[r2SCAN] K2Cu3Br5 (C2/m): average Cu-site bond length (first coordination sphere) = 2.613 Å
[r2SCAN+D3(BJ)] monoclinic C2H3CuClN (P21/m, monoclinic): average Cu-site bond length (first coordination sphere) = 1.808 Å
[r2SCAN] Cu5BiO5 (C2/m): average Cu-site bond length (first coordination sphere) = 2.162 Å